Calculated properties

Compound	Space group	System	Method	Remark	Result
hexagonal AgLi2	P6/mmm	-	DFT (PBEsol)	-	elastic stiffness constant C13 17.79 GPa; elastic stiffness constant C33 113.5 GPa; elastic stiffness constant C44 9.81 GPa; Voigt-Reuss-Hill Poisson ratio ν_VRH 0.320; polycrystalline longitudinal sound velocity 3.655 km/s; transverse elastic wave velocity in the polycrystal 1.881 km/s
TaW2	I4/mmm	-	DFT (PBE)	-	elastic stiffness constant C13 181.2 GPa; elastic stiffness constant C33 421.7 GPa; elastic stiffness constant C44 113.9 GPa; Voigt-Reuss-Hill Poisson ratio ν_VRH 0.305; polycrystalline longitudinal sound velocity 4.843 km/s; transverse elastic wave velocity in the polycrystal 2.566 km/s
hcp Al	-	-	DFT (PBE)	-	elastic stiffness constant C13 53.95 GPa; elastic stiffness constant C33 112.9 GPa; elastic stiffness constant C44 12.16 GPa
tetragonal AlPtCoTi	P4mm	-	DFT (PBEsol)	-	elastic stiffness constant C13 161.3 GPa; elastic stiffness constant C33 292.0 GPa; elastic stiffness constant C44 63.80 GPa; Voigt-Reuss-Hill Poisson ratio ν_VRH 0.418
hexagonal InS	P63/mmc	on the lattice of InSe	PBE+D3(BJ)	-	elastic stiffness constant C13 2.15 GPa; elastic stiffness constant C33 6.88 GPa; elastic stiffness constant C44 5.55 GPa; Voigt-Reuss-Hill Poisson ratio ν_VRH 0.153
trigonal Ga3PAsSb	P3m1	-	DFT (PBEsol)	doubtful	elastic stiffness constant C13 32.68 GPa; elastic stiffness constant C33 135.5 GPa; elastic stiffness constant C44 34.11 GPa
Au3La	P4/mmm	-	DFT (PBE)	-	elastic stiffness constant C13 69.45 GPa; elastic stiffness constant C33 94.35 GPa; elastic stiffness constant C44 11.73 GPa; Voigt-Reuss-Hill Poisson ratio ν_VRH 0.425; polycrystalline longitudinal sound velocity 2.683 km/s; transverse elastic wave velocity in the polycrystal 0.969 km/s
AlB2-type VB2	P6/mmm	-	r²SCAN+rVV10	-	elastic stiffness constant C13 126.5 GPa; elastic stiffness constant C33 520.2 GPa; elastic stiffness constant C44 237.3 GPa; Voigt-Reuss-Hill Poisson ratio ν_VRH 0.164; polycrystalline longitudinal sound velocity 11.16 km/s; transverse elastic wave velocity in the polycrystal 7.076 km/s
AlB2-type WB2	-	-	DFT-LDA	-	elastic stiffness constant C13 282.1 GPa; elastic stiffness constant C33 439.1 GPa; elastic stiffness constant C44 158.9 GPa
B3PAsSb	P3m1	-	DFT-LDA	-	elastic stiffness constant C13 39.98 GPa; elastic stiffness constant C33 338.0 GPa; elastic stiffness constant C44 110.7 GPa; Voigt-Reuss-Hill Poisson ratio ν_VRH 0.154; Vickers hardness (empirical model) 18.46 GPa; polycrystalline longitudinal sound velocity 7.619 km/s
trigonal Ga2BP3	P3m1	-	DFT (PBEsol)	-	elastic stiffness constant C13 48.34 GPa; elastic stiffness constant C33 239.9 GPa; elastic stiffness constant C44 59.77 GPa; Voigt-Reuss-Hill Poisson ratio ν_VRH 0.232; Vickers hardness (empirical model) 9.885 GPa; polycrystalline longitudinal sound velocity 6.917 km/s
tetragonal GaKF4	I-4m2	-	DFT (PBE)	-	elastic stiffness constant C13 8.31 GPa; elastic stiffness constant C33 25.47 GPa; elastic stiffness constant C44 4.66 GPa
Sc2O2Se	I4/mmm	-	AM05	-	elastic stiffness constant C13 37.04 GPa; elastic stiffness constant C33 179.2 GPa; elastic stiffness constant C44 5.67 GPa
rhombohedral Al5P3As2	R3m	-	DFT (PBE)	-	elastic stiffness constant C13 38.22 GPa; elastic stiffness constant C33 152.0 GPa; elastic stiffness constant C44 38.76 GPa
trigonal Al4PAs3	P3m1	-	DFT (PBE)	-	elastic stiffness constant C13 33.57 GPa; elastic stiffness constant C33 147.7 GPa; elastic stiffness constant C44 33.03 GPa; Voigt-Reuss-Hill Poisson ratio ν_VRH 0.261; Vickers hardness (empirical model) 6.071 GPa; polycrystalline longitudinal sound velocity 6.136 km/s
ZnGeN2	R-3m	-	PBE+D3	-	elastic stiffness constant C13 80.72 GPa; elastic stiffness constant C33 394.6 GPa; elastic stiffness constant C44 45.70 GPa; Voigt-Reuss-Hill Poisson ratio ν_VRH 0.299; polycrystalline longitudinal sound velocity 6.713 km/s; transverse elastic wave velocity in the polycrystal 3.596 km/s
trigonal Al3As2Sb	P3m1	-	r2SCAN meta-GGA	-	elastic stiffness constant C13 33.83 GPa; elastic stiffness constant C33 138.6 GPa; elastic stiffness constant C44 34.91 GPa; Voigt-Reuss-Hill Poisson ratio ν_VRH 0.254; Vickers hardness (empirical model) 6.006 GPa; polycrystalline longitudinal sound velocity 5.559 km/s
rhombohedral Zr3Si3N8	R-3m	-	DFT (PBEsol)	-	elastic stiffness constant C13 148.0 GPa; elastic stiffness constant C33 450.4 GPa; elastic stiffness constant C44 72.15 GPa; Voigt-Reuss-Hill Poisson ratio ν_VRH 0.340; polycrystalline longitudinal sound velocity 8.150 km/s; transverse elastic wave velocity in the polycrystal 4.013 km/s
Ca4AsBiO	I4mm	-	r2SCAN meta-GGA	-	elastic stiffness constant C13 24.89 GPa; elastic stiffness constant C33 87.00 GPa; elastic stiffness constant C44 34.35 GPa
SrCaO2	P-6m2	-	DFT (PBEsol)	-	elastic stiffness constant C13 33.43 GPa; elastic stiffness constant C33 270.1 GPa; elastic stiffness constant C44 36.65 GPa
rhombohedral TiZn2GeO6	R3	-	DFT (PBE)	-	elastic stiffness constant C13 97.16 GPa; elastic stiffness constant C33 248.3 GPa; elastic stiffness constant C44 70.50 GPa; Voigt-Reuss-Hill Poisson ratio ν_VRH 0.294; polycrystalline longitudinal sound velocity 7.128 km/s; transverse elastic wave velocity in the polycrystal 3.846 km/s
NiSe	P42/mmc	-	DFT (PBEsol)	-	elastic stiffness constant C13 104.3 GPa; elastic stiffness constant C33 176.2 GPa; elastic stiffness constant C44 4.40 GPa; Voigt-Reuss-Hill Poisson ratio ν_VRH 0.436
InScO3	R3c	-	DFT (PBE)	-	elastic stiffness constant C13 106.1 GPa; elastic stiffness constant C33 221.2 GPa; elastic stiffness constant C44 67.47 GPa; Voigt-Reuss-Hill Poisson ratio ν_VRH 0.315; polycrystalline longitudinal sound velocity 6.797 km/s; transverse elastic wave velocity in the polycrystal 3.531 km/s
trigonal GeSc4Te7	P-3m1	-	r²SCAN+rVV10	-	elastic stiffness constant C13 14.46 GPa; elastic stiffness constant C33 45.02 GPa; elastic stiffness constant C44 14.34 GPa; Voigt-Reuss-Hill Poisson ratio ν_VRH 0.236
TiSi4C5	R3m	-	GFN1-xTB (tight binding)	-	elastic stiffness constant C13 97.10 GPa; elastic stiffness constant C33 348.6 GPa; elastic stiffness constant C44 71.02 GPa; Voigt-Reuss-Hill Poisson ratio ν_VRH 0.281
trigonal GaBP2	P3m1	-	vdW-DF-C09	-	elastic stiffness constant C13 38.25 GPa; elastic stiffness constant C33 296.1 GPa; elastic stiffness constant C44 62.15 GPa; Voigt-Reuss-Hill Poisson ratio ν_VRH 0.206; Vickers hardness (empirical model) 11.72 GPa; polycrystalline longitudinal sound velocity 7.533 km/s
TiWN	P3m1	-	DFT (PBEsol)	-	elastic stiffness constant C13 190.6 GPa; elastic stiffness constant C33 469.4 GPa; elastic stiffness constant C44 128.1 GPa; direction-averaged Drude plasma frequency 5.435 eV; ab-plane unscreened plasma frequency 5.293 eV; c-axis Drude plasma frequency 5.709 eV
hexagonal Hf2N2S	P63/mmc	-	DFT (PBE)	-	elastic stiffness constant C13 98.82 GPa; elastic stiffness constant C33 273.3 GPa; elastic stiffness constant C44 78.74 GPa; Voigt-Reuss-Hill Poisson ratio ν_VRH 0.306; polycrystalline longitudinal sound velocity 5.282 km/s; transverse elastic wave velocity in the polycrystal 2.791 km/s
rhombohedral ZnMgSe2	R3m	-	DFT (PBE)	-	elastic stiffness constant C13 34.21 GPa; elastic stiffness constant C33 86.61 GPa; elastic stiffness constant C44 13.44 GPa
rhombohedral SnMgN2	R-3m	-	DFT (PBEsol)	-	elastic stiffness constant C13 57.12 GPa; elastic stiffness constant C33 343.2 GPa; elastic stiffness constant C44 101.9 GPa; Voigt-Reuss-Hill Poisson ratio ν_VRH 0.206; polycrystalline longitudinal sound velocity 7.275 km/s; transverse elastic wave velocity in the polycrystal 4.426 km/s
rhombohedral TiZrMg2S6	R3	-	DFT (PBE)	-	elastic stiffness constant C13 46.77 GPa; elastic stiffness constant C33 112.5 GPa; elastic stiffness constant C44 28.87 GPa; Voigt-Reuss-Hill Poisson ratio ν_VRH 0.310; polycrystalline longitudinal sound velocity 6.075 km/s; transverse elastic wave velocity in the polycrystal 3.190 km/s
rhombohedral InScN2	R-3m	-	DFT (PBEsol)	-	elastic stiffness constant C13 100.1 GPa; elastic stiffness constant C33 357.6 GPa; elastic stiffness constant C44 85.15 GPa